DFT results

compound  space group  system  functional  remark  result
Y2Sc3N5  C2/m, no. 12  O substituting for N (O_N) (next to 3 Sc and 3 Y), 1 of 15 replaced  RPBE  doubtful: it includes the strain energy of another functional's geometry  substitutional energy -3.07 eV
In2GeCl3I3  R3m, no. 160  -  DFT-PBE  -  density ρ 3.982 g/cm^3; mean distance to the closest neighbouring atom 2.688 angstrom; lattice parameter a 7.866 angstrom; average distance between In and its 12 nearest neighbours 3.881 angstrom
(110)-oriented B2 RhAl surface  Pm-3m, no. 221  film thickness 8.5 Å  DFT-PBEsol  doubtful: it includes the strain energy of another functional's geometry  E_surf 2.12 J/m2
ordered Mg0.6Zn0.4O  Immm, no. 71  -  DFT-PBE  -  heat of formation -2.12 eV per atom